According to r2SCAN+rVV10, the reaction PH3(g) → PH2* + H* (dissociative adsorption; PH2 goes to the In atom and H to the As atom) at a threefold atom at the trench's edge and the dimer atom that it bears (bare In and bare As) on clean β2(2×4) reconstruction of InAs(001) (cell cross-section 2.96 nm² parallel to the surface) has a P–In distance for the bond formed in the reaction, in the product of 2.53 angstrom and a H–As distance for the bond formed in the reaction, in the product of 1.51 angstrom.